| compound | space group | theory | 5p orbital population per Ba atom (occupied states) | DOS-weighted average of E − E_F over occupied Ba 5p states [eV] | 4d orbital population per Rh atom (occupied states) | DOS-weighted average of E − E_F over occupied Rh 4d states [eV] | 6s orbital population per Bi atom (occupied states) | DOS-weighted average of E − E_F over occupied Bi 6s states [eV] |
|---|---|---|---|---|---|---|---|---|
| Bi₄Rh₃Ba₂ | Fmmm, #69 | r²SCAN+rVV10 | 6.0 | -13.98 | 8.5 | -2.31 | 1.8 | -11.15 |